crystal & space group & system & method & NQCC of ¹¹⁵In [MHz] & net spin within the atom's Voronoi cell [electrons] \\
\hline
bixbyite In2O3 & Ia-3 & Co on In's site, charge -1, spin 3/2, on the In site with 6 O at a mean 2.19 Å, about C2 symmetry, nucleus: In with 6 O at 2.11 to 2.25 Å, 3.83 Å from the atom with the most spin, mean of 2 alike & r2SCAN on HSE06 geometries & 126 & 0.002 \\
monoclinic InGaZnO$_{4}$ (indium gallium zinc oxide) & P2/m & W–Zn defect pair (WIn–ZnGa), Ga and Zn ordered in rows, charge +1, spin 1/2, on the In site with 6 O at a mean 2.19 Å, about C1 symmetry, nucleus: In with 6 O at 2.14 to 2.31 Å, 3.34 Å from the atom with the most spin, mean of 2 alike & PBEsol on HSE06 geometries & 215 & 0.025 \\